Task: estimate the HSE06 on r2SCAN geometries result for a Zn atom (neighbours O at 1.94, 1.98, 2.17 and 2.26 Å; nearest metal Ga at 2.72 Å; 2.15 Å from the defect) at an O vacancy (charge +1; the missing O was bonded to 1 In, 1 Ga and 2 Zn; nearest metals Zn at 2.2 Å, Ga at 2.3 Å, In at 2.5 Å, Zn at 2.7 Å and Zn at 2.9 Å) in amorphous indium gallium zinc oxide with an atomic ratio of In:Ga:Zn = 1:1:2 (remark: a learned potential made the glass; this form is never the stable one in HSE06).
Answer: site-projected s spin magnetisation (PAW sphere) 0.027 electrons, p-projected spin density integrated over the atomic PAW sphere 0.028 electrons and d spin density integrated over the atom's PAW sphere 0.021 electrons

Q: What does harmonic transition-state theory on optB88-vdW//rev-vdW-DF2 give for the reaction TiCpCl3* → TiCl3* + (Cp)* on Si-terminated C54-TiSi2(111) precovered with 8.8 Cl per nm² (1.36 nm² cell) (remark: the same calculation in rev-vdW-DF2 missed its lab check on clean surfaces' barriers; the surface itself rearranges; counts from the reactant's rearranged layer; the top may be too high, as its layer is in a higher form than the reactant's; the search may have missed a lower arrangement of the layer; may include a further rebuilding of the surface; a lower path may have been missed; only an estimate, as no saddle converged; may be too fast, as any rise to the separated fragments isn't counted)?
A: The log10 of the reactive uptake coefficient at 300 °C, excluding site blocking by the layer is -30.6.

Task: estimate the GGA-PBEsol result for the Σ99 (557)[1-10] symmetric tilt grain boundary in diamond-cubic Si (remark: from thin grains and few k-points, so it can be tenths of an eV off; a lower structure may exist; the cell has a built-in field; may depend on the cell's size).
Answer: calculated Eg 0.68 eV

Q: What does HSE06 + one-dimensional multiphonon theory give for an yttrium dopant on a silicon site in β-trisilicon tetranitride (net spin 1 μB at charge 0 and 0 μB at charge -1) (remark: from an extrapolated curve; near or past the s-wave limit, so it only shows fast capture; such values missed their lab check badly, and real capture can be far faster)?
A: The direct multiphonon-emission cross section for valence-band hole capture at 300 K, q = -1 is 9.3e-14 cm², the direct multiphonon-emission cross section for valence-band hole capture at 150 K, q = -1 is 1.9e-13 cm², the direct multiphonon-emission cross section for valence-band hole capture at 450 K, q = -1 is 5.8e-14 cm², the direct multiphonon hole capture coefficient at 300 K for the defect in charge state -1 is 1.1e-06 cm³/s and the activation energy of the hole capture cross section near 300 K for charge state -1 is -0.03 eV.

Task: estimate the PBEsol + Boltzmann transport with a constant mean free path result for LaNiIn in P-62m (r2SCAN structure) (remark: not checked against measurements).
Answer: three-axis average of the transverse orbital MR at a field-mean free path product of 100 T nm 2.7 %, three-axis average of the transverse orbital MR at a field-mean free path product of 1000 T nm 69 %, longitudinal orbital MR ratio [ρ(B) − ρ(0)]/ρ(0) at Bℓ = 100 T nm, three-axis mean 1.4 % and longitudinal orbital MR ratio [ρ(B) − ρ(0)]/ρ(0) at Bℓ = 1000 T nm, three-axis mean 26 %

Task: estimate the harmonic transition-state theory on optB88-vdW//rev-vdW-DF2 result for *Al(C2H5)Cl → *Al(C2H5) + *Cl on the Al/Co-terminated CoAl(110) facet (remark: the same calculation in rev-vdW-DF2 missed its lab check on barriers).
Answer: base-10 logarithm of the forward reaction rate constant in s⁻¹ at 200 °C 10.6, base-10 logarithm of the forward reaction rate constant in s⁻¹ at 300 °C 10.9, base-10 logarithm of the forward reaction rate constant in s⁻¹ at 400 °C 11.1 and lg(k_rev/s⁻¹) at 300 °C, site-normalised, unit coverages 9.8

Task: estimate the LAK on r2SCAN geometries result for an O atom (bonded to 2 Ga and 1 Zn; 3.48 Å from the defect) at interstitial H (charge +1; as a hydroxyl; nearest metals Zn at 2.5 Å, In at 2.6 Å, Ga at 2.6 Å, Zn at 2.6 Å and Zn at 2.8 Å) in low-density a-InGaZnO4 (ρ = 4.75 g/cm³) (remark: such values missed their lab check; a learned potential made the glass; includes a lasting rearrangement of the glass; the sign means little, as η is near 1).
Answer: nuclear quadrupole coupling constant C_Q of ¹⁷O 3.74 MHz

Q: What does scalar-relativistic MP2 give for an isolated neutral N–P atom pair (lowest electronic state found, relative to the separate atoms) (remark: not checked against measurements)?
A: The interatomic potential energy U(r) at r = 0.1 Å is 7977.6 eV, the interatomic potential energy U(r) at r = 0.125 Å is 5607.5 eV, the interatomic potential energy U(r) at r = 0.15 Å is 4151.7 eV, the interatomic potential energy U(r) at r = 0.2 Å is 2516.5 eV, the interatomic potential energy U(r) at r = 0.25 Å is 1632.4 eV and the interatomic potential energy U(r) at r = 0.3 Å is 1093.6 eV.

Task: estimate the PBEsol on rescaled r2SCAN geometries result for a suspended 0.92 nm diameter [100]-oriented nanowire of copper (Cu) in Fm-3m (21 atoms per repeat) (remark: not checked against measurements).
Answer: energy per atom relative to the bulk crystal at 0 K 0.615 eV per atom and excess energy normalized by the nominal surface area at 0 K 2.01 J m-2

Q: What does r2SCAN+rVV10 give for a substrate-free TiO2 film (tetragonal rutile, P42/mnm) with (100) orientation and 5 layers of cations (bare) (remark: not checked against measurements; the k-mesh can miss a band edge)?
A: The electron affinity from the bulk CBM, averaged over both surfaces is 5.50 eV.

Q: What does r2SCAN+rVV10 give for one cobalt atom on free-standing graphene with a six-atom hole (one ring) whose 6 rim atoms are replaced by nitrogen (where it lands) (remark: this method missed its lab check)?
A: The perpendicular distance from the mid-plane of the sheet is 0.00 Å.

Task: estimate the r2SCAN+rVV10 result for intralayer Mo_i in freestanding 1L-MoS2 (2H, biaxial strain ε = +2%) (remark: not checked against measurements).
Answer: binding energy of the free neutral atom to the sheet (positive if bound) 2.45 eV

Q: What does PBE0-D3(BJ)/SMD//B3LYP-D4 give for the breaking of the Si-N bond in a cluster model of SiCN, Si(NH2)3-NHCH3, by HF with H3O⁺ participation in the aqueous phase (3 further explicit waters, etchant at 1 mol/L, its parts already together, associative path) (remark: this method missed its lab check)?
A: The Gibbs free energy of association of the separated reactants into the reactant complex at 25 °C is -61.3 kJ mol⁻¹, the ΔG of TS1 for Si-O bond formation at 25 °C with respect to the separate reactants is -37.4 kJ mol⁻¹, the ΔG of the first intermediate (adduct) vs. separated reactants at 25 °C is -82.4 kJ mol⁻¹, the free energy at 25 °C of the second activated complex (3 hydrogen transfers) relative to the sum of the individual reactant free energies is -71.7 kJ mol⁻¹, the free energy of intermediate 2 (an adduct) with respect to the isolated reactants at 25 °C is -105.9 kJ mol⁻¹ and the free energy at 25 °C of the third activated complex (2 hydrogen transfers) with the separated reactants taken as zero is -100.0 kJ mol⁻¹.

Task: estimate the HSE06 result for vacant O site near the boundary between non-crystalline SiO2 and non-crystalline InGaZnO4 (0.7 Å into the amorphous InGaZnO4 from interface 2, at a site bonded to 1 In + 1 Si + 1 Zn) (remark: one site in one model).
Answer: total spin magnetic moment (q = +2) 0.00 Bohr magnetons and smallest Zn-In spacing across the vacancy for defect charge +2 3.46 Å

Task: estimate the PBE0-D3(BJ)/SMD//B3LYP-D4 result for the aqueous cleavage of the Si-O bond of Si(OH)3-OZr(OH)3 (a cluster model of a silicate of Zr) by HF with H3O⁺ (3 further explicit waters, etchant at 1 mol/L, its parts already together, associative path) (remark: this method missed its lab check; the change with temperature is unreliable; the metal has fewer neighbors than in many solids, so may react far more easily than its film; the metal may hold too few waters; forms with a further bridge, which can be much lower, were left out).
Answer: log10 of the Eyring rate constant per bond (s⁻¹) at 80 °C and 1 M preassociated etchant 5.4

Task: estimate the rev-vdW-DF2 result for decomposition of adsorbed CH3NCH to adsorbed CH3N and adsorbed CH on Al-terminated θ-CuAl2(001) (remark: not checked against measurements).
Answer: ΔrE for separately adsorbed species -1.17 eV

Task: estimate the r2SCAN molecular dynamics result for a recoil event initiated on the carbon sublattice of carbon (C) in Fd-3m (bonded to 4 C, 184-atom cell at 0 K, kicked along [-1 -0.48 0.9], 16° from pointing at a bonded neighbour, on a line that passes 0.4 Å from the C atom 1.5 Å ahead).
Answer: greatest distance of the primary recoil atom from its original site for an initial kinetic energy of 51.4 eV 1.75 Å, greatest distance of the primary recoil atom from its original site for an initial kinetic energy of 56.3 eV 2.23 Å and greatest distance of the primary recoil atom from its original site for an initial kinetic energy of 61.6 eV 2.28 Å

Task: estimate the rev-vdW-DF2//r2SCAN+rVV10 result for the reaction [C8H10N]* + Ru(EtCp)2 → EtCp* + [C8H10N]Ru(EtCp)* (Ru(EtCp)2 = bis(ethylcyclopentadienyl)ruthenium) at a full inhibitor layer of N,N-dimethylaniline (bound by PhNMe2 → C8H10N* + ½ H2; 1.9 per nm²) on clean Ru(0001) (1.57 nm² cell) (remark: not checked against measurements; a structure isn't fully relaxed; from a constrained structure, not a true saddle).
Answer: ETS relative to the separated reactants 6.00 eV and activation barrier relative to the adsorbed state 6.73 eV

Q: What does r2SCAN+rVV10 give for an unsupported (100) nanosheet comprising 6 cationic layers of orthorhombic Pca21-ZrO2 (polar axis c, with 2 HCl taken up on each face per 26 Å² cell) (remark: not checked against measurements)?
A: The d_1,2 (cation layers numbered from the surface, mean of both surfaces) is 2.659 Å, the d_2,3 (cation layers numbered from the surface, mean of both surfaces) is 2.644 Å and the d_3,4 (cation layers numbered from the surface, mean of both surfaces) is 2.642 Å.

Q: What does GGA-PBEsol give for Zn at the Rh/TiN coincidence phase boundary with (111) planes facing each other and Ti-terminated TiN (one solute atom per 1.00 nm², matched at 16:13 surface cells, rotated by 13.9°, TiN strained by -0.4% and -0.4%) (remark: the same calculation in r2SCAN missed its lab check; an idealized interface, with no sites tried inside the TiN; the conductor would break within itself first)?
A: The Rice-Wang strengthening energy per solute atom (positive = strengthening, negative = embrittling), solute remaining on the TiN surface is 0.36 eV.

Task: estimate the scalar-relativistic r2SCAN result for an isolated neutral Cd–In atom pair (lowest electronic state found, spin-unrestricted).
Answer: ⟨S²⟩ at 1.4 Å 3.76, ⟨S²⟩ at 1.5 Å 3.76, ⟨S²⟩ at 1.6 Å 0.76, ⟨S²⟩ at 1.8 Å 0.76, ⟨S²⟩ at 2 Å 0.76 and ⟨S²⟩ at 2.2 Å 0.76

Task: estimate the r2SCAN+rVV10 result for one NH3 molecule in SiO2 in non-crystalline form (at one cell's lowest site, centred 2.48 Å from the nearest atom of the undisturbed glass, closest contact N to Si 2.03 Å) (remark: not checked against measurements; a learned potential made the glass).
Answer: binding energy of the dissolved species in the host (free gas as zero, negative if bound) -0.75 eV and zero-point energy (ZPE) contribution to the energy of solution 0.16 eV

Task: estimate the DD-PBE0 result for amorphous indium gallium oxide (In:Ga = 3:1 in atomic ratio) with interstitial oxygen (at a site where it rests at charge 0 as a peroxide ion, with O bonded to Ga at 1.95 Å, In at 2.22 Å, and O bonded to Ga at 1.93 Å, In at 2.33 Å) (remark: a learned potential made the glass; not checked against measurements, and a related check on crystals missed; a single hole may be bound too weakly; one site in one model).
Answer: charge-state transition level (0/−1) under the CBM 0.38 eV, charge-state transition level (−1/−2) under the CBM 1.20 eV, charge-state transition level (0/−1) referenced to the VBM 2.62 eV and charge-state transition level (−1/−2) referenced to the VBM 1.81 eV

Q: What does r²SCAN give for an O atom (bonded to 2 In and 1 Zn at 1.91 to 2.12 Å) in amorphous indium-zinc oxide (2:1 In:Zn) (defect-free, quenched sample 1) (remark: such values missed their lab check; a learned potential made the glass)?
A: The nuclear quadrupole coupling constant C_Q of ¹⁷O is 4.51 MHz and the EFG asymmetry parameter η is 0.27.